Simulation summary

Within r²SCAN, a (10-14)-oriented surface of VMgO2 (R-3m) is found to have a surface energy of 1.27 J/m².
Within r2SCAN+rVV10, a (10-2)-oriented surface of SnHgNaK (P2_1/m) is found to have a surface energy of 0.46 J/m².
The (110) surface of Au4BeCd3 (I4/mmm) was studied in r2SCAN+rVV10 (remark: perhaps lowered by a distortion), where its surface energy equals 0.95 J/m².
A (121)-oriented surface of rubidium polyphosphate (Immm) was studied in r²SCAN, where its surface energy equals 0.11 J/m².